Ca2TbCr3Te4 (P4mm)
functional: DFT-r2SCAN
formation energy: -0.9 eV per atom

Ga5Rh2Co2Li2 (R-3m)
functional: DFT-r2SCAN
formation energy: -0.4 eV per atom

InBi3Te6 (P-3m1)
functional: r2SCAN+rVV10
formation energy: -0.2 eV per atom

ThCa2Te4 (Cmmm)
functional: r2SCAN+rVV10
formation energy: -1.7 eV per atom

Al4LaSi3 (P-3m1)
functional: DFT-r2SCAN
formation energy: -0.2 eV per atom

GeO2 (P41212), no spin
functional: r2SCAN+rVV10
formation energy: -1.8 eV per atom
experimental value: GeO2 (phase not stated): formation enthalpy = -2.004 eV/atom (298 K)

Ru7C (P-3m1)
functional: DFT-r2SCAN
formation energy: 0.1 eV per atom

InMnYO5 (P21/c)
functional: r2SCAN+U
formation energy: -2.5 eV per atom

CoMoMg (Pnma)
functional: DFT-r2SCAN
formation energy: 0.2 eV per atom

Cu3AsP (P-3m1)
functional: r2SCAN+rVV10
formation energy: -0.1 eV per atom

manganese(II) orthosilicate (Mn2SiO4) (R-3)
functional: r2SCAN+U
formation energy: -2.5 eV per atom
experimental value: Mn2SiO4 (tephroite, Pnma): formation enthalpy = -413.5 kcal/mol (298 K)

Ba2Al2Te5 (R-3m)
functional: DFT-r2SCAN
formation energy: -1.1 eV per atom

Te2S3 (I4/mmm)
functional: r2SCAN+rVV10
formation energy: 0.3 eV per atom

K3Si3N5 (P-1)
functional: DFT-HSE06
formation energy: -0.7 eV per atom

VBeCsS3 (Pnma)
functional: DFT-r2SCAN
formation energy: -1.3 eV per atom

CuPdTe3 (P-3m1)
functional: r2SCAN+rVV10
formation energy: -0.2 eV per atom

PbSe3 (P-421m)
functional: DFT-r2SCAN
formation energy: -0.2 eV per atom

CaSnC2O6 (P-1)
functional: DFT-r2SCAN
formation energy: -1.9 eV per atom

alpha-zirconium, NSP calculation
functional: DFT-r2SCAN
formation energy: 0.0 eV per atom

In2Zn2S5 (R3m)
functional: optB86b-vdW
formation energy: -0.6 eV per atom

Mn2TiN (I4/mmm)
functional: DFT-r2SCAN
formation energy: -0.9 eV per atom

MoMn4Ru3 (P-6m2)
functional: DFT-r2SCAN
formation energy: 0.0 eV per atom

Ti2GeO3 (Amm2)
functional: r2SCAN+U
formation energy: -2.6 eV per atom

Be3B6C2 (R-3c)
functional: DFT-r2SCAN
formation energy: 0.3 eV per atom